crystal	symmetry	system	theory	result
Ga2Te5	Cmc21	-0.8% uniaxial strain along [100]	rev-vdW-DF2	energy relative to the unstrained cell 0.363 meV/atom; uniaxial stress, positive in tension -0.445 GPa
Co	P4132	-3% biaxial strain in the (110) plane	EAM (force field)	energy relative to the unstrained cell 16.84 meV/atom; mean in-plane stress, positive in tension -8.002 GPa
Al2 Ge1 Mg1 O6	P-3m1	(0001) in-plane biaxial strain of -1.6%	PET-OMAD-S+D3(BJ) (machine-learned potential)	energy relative to the unstrained cell 7.161 meV/atom; mean in-plane stress, positive in tension -7.098 GPa
Ag2 O4 Sc1	I41/a	uniaxially strained by +0.75% along [001]	PET-MAD-S 1.6 (machine-learned potential)	energy relative to the unstrained cell 0.463 meV/atom; uniaxial stress, positive in tension 1.637 GPa